Simulation summary

When the (11-22) surface of Zn3AsTe2 [P63mc] is calculated with r²SCAN+rVV10, the surface energy is 0.33 J/m². We ran r2SCAN on CeB [Cmcm] and found that its largest atomic moment is 0.88 μB, its magnetisation is 0.00 T, its size of the spin polarisation at Fermi level is 0.00 % and its lead of parallel spins over the best other order is -21 meV per magnetic atom. When monoclinic Ge2MoO7 [Cm] is calculated with r2SCAN, the density is 3.55 g/cm³, the energy above competing phases is 90 meV/atom and the cohesive energy is 5.16 eV/atom. We ran r2SCAN on monoclinic NbSbO5 [Cc] and found that its bulk modulus is 136 GPa. When Ta3Co4Si4 [Immm] is calculated with r2SCAN, the net moment is 0.00 μB per atom. We ran r2SCAN on orthorhombic Gd2Bi4O9 [Ibam] and found that its bulk modulus is 44 GPa. We ran HSE06 on GaSiTe [R-3m] and found that its calculated band gap is 1.17 eV. When orthorhombic Li4Hg29Mn2Se32 [Cmm2] (temperature: 1200) is calculated with PET-OMat, by heating in classical dynamics, the temperature of its mean structure's first change of symmetry in dynamics under a universal potential is 412 K. We ran r2SCAN on the Vac_O⁰ defect in rhombohedral Na2ZrTeO6 [R3] (O-rich) and found that its defect formation energy is 3.17 eV. We ran r²SCAN+rVV10 on the (001) surface of CdInO(OH)2F [Cm] (remark: may be polar) and found that its surface energy is 0.84 J/m². When orthorhombic Cu18Au6InTe [Amm2] is calculated with r2SCAN, the net moment is 0.00 μB per atom. We ran r2SCAN on orthorhombic AlZr3Si2Se2S [Pmmn] and found that its calculated band gap is 0.00 eV. When Rh4GeSbAs2 [Pm] is calculated with r²SCAN+rVV10, the energy of formation is -0.55 eV per atom. When orthorhombic TlBa2TaNb2O10 [Cmcm] is calculated with r2SCAN, the energy of formation is -2.89 eV per atom. When rhombohedral BaPbScTaO6 [R3m] is calculated with r²SCAN, harmonic, the lowest optical phonon at Γ (negative if imaginary) by r2SCAN is 49 cm⁻¹, the highest phonon at Γ without the LO shift by r2SCAN is 822 cm⁻¹, the lowest phonon among the waves that double the cell (negative if imaginary) by r2SCAN is 28 cm⁻¹, the most imaginary phonon (negative, or 0 if there is none) by r2SCAN is 0 cm⁻¹, the top of the phonon spectrum by r2SCAN is 825 cm⁻¹ and the mean phonon frequency by r2SCAN is 294 cm⁻¹. We ran r²SCAN+rVV10 on MgPS3F [R-3] and found that its density is 2.29 g/cm³, its energy above competing phases is 198 meV/atom and its cohesive energy is 3.79 eV/atom.